1. loss of one F atom from adsorbed SiHF to the surface, forming SiH* and F*, on Si-terminated MoSi$_{2}$(112) in the tetragonal phase: r2SCAN+rVV10//rev-vdW-DF2 (remark: the same calculation in rev-vdW-DF2 missed its lab check; the surface itself rearranges) activation barrier relative to the adsorbed reactant 0.56 eV
2. the reaction CH2NH2* → CH2* + NH2* on Co/Si-terminated CoSi(100): r2SCAN+rVV10//rev-vdW-DF2 (remark: the same calculation in rev-vdW-DF2 missed its lab check; the slab's lower magnetic state isn't used) activation barrier relative to the adsorbed reactant 1.06 eV
3. the reaction Rh(MeCp)(chd)* → Rh(cyclo[CH2CHCHCHCHCH])(MeCp)* + H* on Rh(111), chd: 1,3-cyclohexadiene: RPBE//rev-vdW-DF2 (remark: the reactant is unbound in this method, so this means little) activation barrier relative to the adsorbed reactant 0.61 eV
4. elementary step CCC(C)O* + * → CCO* + C2* on Mo(321): r2SCAN+rVV10//rev-vdW-DF2 (remark: the same calculation in rev-vdW-DF2 missed its lab check) activation barrier relative to the adsorbed reactant 0.26 eV
5. CO$_{2}$* → CO* + O* over Ru(0001) with a CO precoverage of 5.9 per nm², 1.02 nm² cell: rev-vdW-DF2 (remark: this method missed its lab check on clean surfaces' barriers) activation barrier relative to the adsorbed reactant 0.27 eV, reverse activation energy relative to the separately adsorbed products 1.53 eV, transition-state energy relative to that on the clean surface, both referenced to the gas phase 0.13 eV
6. reaction Al(C2H5)2(Cp)* → Al(C2H5)(Cp)* + C2H5* on Al/Sc-terminated Al3Sc(111): optB88-vdW//rev-vdW-DF2 (remark: the same calculation in rev-vdW-DF2 missed its lab check) activation barrier relative to the adsorbed reactant 0.35 eV, transition-state energy relative to the gas-phase reactant -1.18 eV
7. SiCl2CH3(a) → SiClCH3(a) + Cl(a) on the Si-terminated (110) face of Mo3Si: optB88-vdW//rev-vdW-DF2 (remark: the same calculation in rev-vdW-DF2 missed its lab check) activation barrier relative to the adsorbed reactant 0.29 eV
8. hydrogen loss from adsorbed SiHCl$_{3}$ (SiHCl$_{3}$* → SiCl$_{3}$* + H*) on the Si/Ti-terminated C54-TiSi$_{2}$(131) slab with bulk axes a < b < c: RPBE//rev-vdW-DF2 (remark: further bonds break past the saddle) activation barrier relative to the adsorbed reactant 0.18 eV, transition-state energy relative to the gas-phase reactant 0.17 eV